First-principles data

Crystal	Space group	Functional	Result
C3H9F5OSiTe	No. 14	r2SCAN+rVV10	number of electrons in occupied 2p states per O atom 5.1; band center ε_2p − E_VBM of occupied O states -3.31 eV; number of electrons in occupied 5s states per Te atom 0.7; band center ε_5s − E_VBM of occupied Te states -11.05 eV; number of electrons in occupied 5p states per Te atom 1.0; band center ε_5p − E_VBM of occupied Te states -7.08 eV
Na4O6SbSc	No. 5	DFT-r2SCAN	number of electrons in occupied 2p states per O atom 5.2; band center ε_2p − E_VBM of occupied O states -1.36 eV
LiGdCr2O8	I-4m2	DFT-r2SCAN	number of electrons in occupied 2p states per O atom 4.7; band center ε_2p − E_VBM of occupied O states -2.07 eV
Ce3La2N6Y	No. 12	DFT-r2SCAN	number of electrons in occupied 5d states per La atom 1.5; normalized first moment of the occupied La 5d projected density of states about EF -2.62 eV; number of electrons in occupied 4f states per La atom 0.2; normalized first moment of the occupied La 4f projected density of states about EF -2.41 eV; number of electrons in occupied 5d states per Ce atom 1.6; normalized first moment of the occupied Ce 5d projected density of states about EF -2.85 eV
Al2B28Zr	No. 1	DFT-r2SCAN	number of electrons in occupied 4d states per Zr atom 2.8; band center ε_4d − E_VBM of occupied Zr states -3.65 eV; number of electrons in occupied 3p states per Al atom 1.3; band center ε_3p − E_VBM of occupied Al states -8.39 eV; number of electrons in occupied 2p states per B atom 2.4; band center ε_2p − E_VBM of occupied B states -5.89 eV
CuFe2Pd3	No. 123	DFT-r2SCAN	number of electrons in occupied 3d states per Fe atom 6.5; normalized first moment of the occupied Fe 3d projected density of states about EF -3.31 eV; number of electrons in occupied 4d states per Pd atom 9.4; normalized first moment of the occupied Pd 4d projected density of states about EF -3.27 eV; number of electrons in occupied 3d states per Cu atom 9.8; normalized first moment of the occupied Cu 3d projected density of states about EF -2.24 eV
Ba2Cu6La2O13Sr2	No. 42	r2SCAN+U	number of electrons in occupied 5p states per Ba atom 5.9; band center ε_5p − E_VBM of occupied Ba states -11.17 eV; number of electrons in occupied 5d states per La atom 1.2; band center ε_5d − E_VBM of occupied La states -3.00 eV; number of electrons in occupied 4f states per La atom 0.3; band center ε_4f − E_VBM of occupied La states -1.77 eV
GaO6PtTa	No. 102	DFT-r2SCAN	number of electrons in occupied 5d states per Pt atom 7.6; band center ε_5d − E_VBM of occupied Pt states -3.71 eV; number of electrons in occupied 4s states per Ga atom 0.5; band center ε_4s − E_VBM of occupied Ga states -6.75 eV; number of electrons in occupied 4p states per Ga atom 0.7; band center ε_4p − E_VBM of occupied Ga states -4.97 eV
GeKO5W	No. 15	r2SCAN+U	number of electrons in occupied 3p states per K atom 6.0; band center ε_3p − E_VBM of occupied K states -12.47 eV; number of electrons in occupied 4s states per Ge atom 0.5; band center ε_4s − E_VBM of occupied Ge states -9.19 eV; number of electrons in occupied 4p states per Ge atom 0.9; band center ε_4p − E_VBM of occupied Ge states -5.97 eV
C4H12Cl3CuN2	C2/c	r2SCAN+rVV10	number of electrons in occupied 2p states per C atom 2.7; band center ε_2p − E_VBM of occupied C states -7.07 eV; number of electrons in occupied 3p states per Cl atom 5.7; band center ε_3p − E_VBM of occupied Cl states -3.43 eV
Cl7K3Mn	No. 127	r2SCAN+U+rVV10	number of electrons in occupied 3p states per K atom 6.0; band center ε_3p − E_VBM of occupied K states -11.64 eV; number of electrons in occupied 3d states per Mn atom 5.0; band center ε_3d − E_VBM of occupied Mn states -4.07 eV; number of electrons in occupied 3p states per Cl atom 5.5; band center ε_3p − E_VBM of occupied Cl states -1.60 eV
Pd6TiZr	No. 123	DFT-r2SCAN	number of electrons in occupied 4d states per Zr atom 2.8; normalized first moment of the occupied Zr 4d projected density of states about EF -3.86 eV; number of electrons in occupied 3d states per Ti atom 2.6; normalized first moment of the occupied Ti 3d projected density of states about EF -3.06 eV; number of electrons in occupied 4d states per Pd atom 9.3; normalized first moment of the occupied Pd 4d projected density of states about EF -3.89 eV
CoCu2RhSc4	No. 166	DFT-r2SCAN	number of electrons in occupied 3d states per Cu atom 9.7; normalized first moment of the occupied Cu 3d projected density of states about EF -3.40 eV
AgDySe2	No. 109	DFT-r2SCAN	number of electrons in occupied 4d states per Ag atom 9.9; band center ε_4d − E_VBM of occupied Ag states -3.79 eV; number of electrons in occupied 5d states per Dy atom 1.8; number of electrons in occupied 4p states per Se atom 4.8; band center ε_4p − E_VBM of occupied Se states -3.20 eV
Bi2Cu2LaO4Te2	No. 139	r2SCAN+rVV10	number of electrons in occupied 5d states per La atom 1.1; normalized first moment of the occupied La 5d projected density of states about EF -4.28 eV; number of electrons in occupied 4f states per La atom 0.2; normalized first moment of the occupied La 4f projected density of states about EF -3.06 eV; number of electrons in occupied 6s states per Bi atom 1.7; normalized first moment of the occupied Bi 6s projected density of states about EF -9.91 eV
Rb6OSI2	Fm-3m	r2SCAN+rVV10	number of electrons in occupied 4p states per Rb atom 6.0; band center ε_4p − E_VBM of occupied Rb states -11.58 eV; number of electrons in occupied 2p states per O atom 5.5; band center ε_2p − E_VBM of occupied O states -0.35 eV; number of electrons in occupied 3p states per S atom 5.5; band center ε_3p − E_VBM of occupied S states -0.81 eV
C7H14MnO12	No. 2	r2SCAN+U+rVV10	number of electrons in occupied 3d states per Mn atom 5.1; band center ε_3d − E_VBM of occupied Mn states -1.73 eV; number of electrons in occupied 1s states per H atom 0.4; band center ε_1s − E_VBM of occupied H states -7.50 eV; number of electrons in occupied 2p states per C atom 2.1; band center ε_2p − E_VBM of occupied C states -5.94 eV
La3AuAl3Ge2	P-62m	DFT-r2SCAN	number of electrons in occupied 3p states per Al atom 2.1; normalized first moment of the occupied Al 3p projected density of states about EF -3.10 eV; number of electrons in occupied 4s states per Ge atom 1.3; normalized first moment of the occupied Ge 4s projected density of states about EF -8.44 eV; number of electrons in occupied 4p states per Ge atom 2.8; normalized first moment of the occupied Ge 4p projected density of states about EF -2.38 eV
La2PdSn3	No. 25	DFT-r2SCAN	number of electrons in occupied 5d states per La atom 2.1; normalized first moment of the occupied La 5d projected density of states about EF -2.16 eV; number of electrons in occupied 4f states per La atom 0.2; normalized first moment of the occupied La 4f projected density of states about EF -1.57 eV; number of electrons in occupied 4d states per Pd atom 9.3; normalized first moment of the occupied Pd 4d projected density of states about EF -3.25 eV
GeNi4Sb3Y2	No. 115	DFT-r2SCAN	number of electrons in occupied 4d states per Y atom 2.2; normalized first moment of the occupied Y 4d projected density of states about EF -2.78 eV; number of electrons in occupied 3d states per Ni atom 9.0; normalized first moment of the occupied Ni 3d projected density of states about EF -2.12 eV; number of electrons in occupied 4s states per Ge atom 1.5; normalized first moment of the occupied Ge 4s projected density of states about EF -8.89 eV
Ni2Si2Zr	No. 139	DFT-r2SCAN	number of electrons in occupied 4d states per Zr atom 3.2; normalized first moment of the occupied Zr 4d projected density of states about EF -2.66 eV; number of electrons in occupied 3d states per Ni atom 8.9; normalized first moment of the occupied Ni 3d projected density of states about EF -2.51 eV; number of electrons in occupied 3p states per Si atom 3.1; normalized first moment of the occupied Si 3p projected density of states about EF -4.19 eV
F2K3Np2O5	No. 63	r2SCAN+U	number of electrons in occupied 3p states per K atom 6.0; band center ε_3p − E_VBM of occupied K states -13.38 eV; number of electrons in occupied 6d states per Np atom 1.5; band center ε_6d − E_VBM of occupied Np states -3.92 eV; number of electrons in occupied 5f states per Np atom 3.7; band center ε_5f − E_VBM of occupied Np states -1.31 eV
CuRh2W	No. 59	DFT-r2SCAN	number of electrons in occupied 5d states per W atom 4.8; normalized first moment of the occupied W 5d projected density of states about EF -3.40 eV; number of electrons in occupied 4d states per Rh atom 8.3; normalized first moment of the occupied Rh 4d projected density of states about EF -3.25 eV; number of electrons in occupied 3d states per Cu atom 9.6; normalized first moment of the occupied Cu 3d projected density of states about EF -3.33 eV
Ba3CeHf2O9	No. 164	DFT-r2SCAN	number of electrons in occupied 5d states per Hf atom 1.8; band center ε_5d − E_VBM of occupied Hf states -2.64 eV; number of electrons in occupied 2p states per O atom 5.0; band center ε_2p − E_VBM of occupied O states -1.58 eV